DFT results

Task: estimate the DFT (r2SCAN) result for the (116) surface of CdZnMnTe3 in Imm2.
Answer: surface energy γ 0.32 J/m2

Task: estimate the derived from diffusion Monte Carlo on cohesion (with LDA's fixed nodes) and from the RPA on formation and cohesion (on r2SCAN's orbitals) result for BaMgF4 (barium magnesium tetrafluoride) in Cmcm, no. 63.
Answer: cohesive energy missed by the RPA 0.20 eV per atom

Q: What does DFT (r2SCAN) give for SrCu2O3 in Cmmm, no. 65?
A: The E_f is -1.54 eV per atom.

Task: estimate the rev-vdW-DF2 result for MgTe2 (magnesium ditelluride) in P-3m1, no. 164 (non-spin-polarized).
Answer: volumetric mass density 5.33 g/cm^3 and DOS at EF 0.82 per eV per atom

Q: What does DFT (r2SCAN) give for Lu2Fe3O7 in P63/mmc?
A: The maximum magnetic moment on an individual atom is 3.72 Bohr magnetons, the saturation magnetization is 0.00 T and the energy change from FM to the most stable non-FM ordering is -85 meV per magnetic atom.

Q: What does DFT (r2SCAN) give for Nd3Pt8Ga3 in C2/m, no. 12?
A: The K0 is 130 GPa.

Q: What does DFT (r2SCAN) give for Sr3GeBr2 in C2/m, no. 12?
A: The computed electronic band gap is 0.49 eV.

Task: estimate the DFT (r2SCAN) result for thortveitite-type Sc2Ge2O7 in C2/m.
Answer: E_f -2.76 eV per atom

Task: estimate the DFT (r2SCAN) result for Ba8Sb4O17 in Cm, no. 8.
Answer: volumetric mass density 6.18 g/cm^3, energy relative to the most stable decomposition products 45 meV atom⁻¹ and E_coh per atom 5.02 eV per atom

Q: What does DFT (r2SCAN) give for the (01-13) surface of α-Ta2C in P-3m1?
A: The WF is 4.07 eV.

Task: estimate the DFT (r2SCAN) result for Sr3CaCl4F4 in P4mm, no. 99.
Answer: total magnetic moment per atom 0.00 μ_B/atom

Q: What does AFQMC on cohesion (against r2SCAN) give for Ba2PCl in R-3m, no. 166?
A: The ΔE_coh (AFQMC − DFT) is -0.07 eV per atom.

Q: What does DFT (r2SCAN) give for GaCr3S6 in P3m1?
A: The K0 is 76 GPa.

Task: estimate the the RPA on a reaction (on r2SCAN's orbitals, with some energies from r2SCAN) result for Ni3FeS4 in P-43m, no. 215 (remark: from its rivals).
Answer: average potential for lithium uptake down to 0.05 V in the random phase approximation 1.99 V

Task: estimate the r2SCAN+rVV10 result for MgHgSn2As4 in I-4, no. 82.
Answer: K0 56 GPa

Q: What does DFT (r2SCAN) give for Rb4HgS3 in Cc, no. 9?
A: The r2SCAN electronic dielectric constant is 3.43.